{"formula": "pristine (100) surface of TiN", "case": "Mo(CO)6 adsorbed on a full inhibitor layer of butanal (bound by butanal → C4H7O* + ½ H2; 5.6 per nm²), 1.78 nm² cell", "xc": "r²SCAN+rVV10", "closest C···H contact, C of the molecule to H of an inhibitor [Å]": 2.62, "precursor Mo height above the top non-hydrogen atom of the undisturbed layer [Å]": 1.3, "net Bader charge of the adsorbed molecule [e]": -0.03}
{"formula": "amorphous HfO₂ surface with an OH density of 6.7 nm⁻² and chemisorbed O-MoH(C₅H₅)₂* formed when MoCp2H2 reacts at O-H* and releases H₂", "case": "reaction MoH(C5H5)2* + H2 → MoH2(C5H5)* + CpH, 1.19 nm² cell", "xc": "ωB97M-V//r²SCAN+rVV10", "remark": "not checked against measurements; a lower path may exist; one patch of a glass that a learned potential made; the reference surface relaxed to a lower form", "ΔE‡ (from the adsorbed state) [eV]": 2.21, "saddle-point energy relative to the isolated reactants [eV]": 2.08}
{"formula": "amorphous SiO2 with 4.1 OH per nm²", "case": "reaction Mo(MeCp)(CO)2(NO) → Mo(MeCp)(CO)(NO)* + CO (Mo(MeCp)(CO)2(NO) = dicarbonyl(methylcyclopentadienyl)(nitrosyl)molybdenum) at a full inhibitor layer of bis(dimethylamino)dimethylsilane (bound by SiMe2(NMe2)2 + H* → SiC4H12N* + C2H7N; 2.1 per nm²), 1.45 nm² cell, gas at 10 Pa", "xc": "transition-state theory on HSE06-D3(BJ)//r²SCAN+rVV10", "remark": "not checked against measurements; an unconfirmed saddle; one patch of a glass that a learned potential made; the separated products may be too high; the slab has a lower form; with estimated vibrations", "log10 of net reaction events per site per second at 150 °C, disregarding competing reactions": -21.0, "log10 of net reaction events per site per second at 250 °C, disregarding competing reactions": -17.4, "log10 of net reaction events per site per second at 350 °C, disregarding competing reactions": -14.9}